{"compound": "HfTaNb₆", "space_group": "Amm2, no. 38", "system": "substitutional Mn on the Ta site, 25% Mn", "method": "WC", "average DOS within approximately ±0.4 eV of the Fermi level [states/eV per atom]": 1.335}